First-principles data

Crystal & Space group & System & Theory & Remark & S 2p core-level shift relative to the perfect crystal [eV] \\
\hline
zincblende ZnS & F-43m & substitutional N on the S site, charge -1, atom: S with 4 Zn at 2.32 to 2.42 Å, 3.7 Å from the defect & HSE06 ΔSCF on r2SCAN geometries & such values missed their lab check, which had only other elements & -0.48 \\